We ran DFT (r2SCAN) on Cd3Mg2S3Te2 (I-4m2) and found that its calculated electronic band gap is 1.42 eV. When TaNi6Si (#123) is calculated with LAK, the calculated electronic band gap is 0.00 eV. We ran HSE06+D3 on SnPt4S3Se7 (#156) (under biaxial strain of -1.5% in the (0001) plane) and found that its calculated electronic band gap is 0.88 eV. We ran DFT (PBEsol) on Zr3Pt4Sb4 (#121) and found that its calculated electronic band gap is 0.99 eV.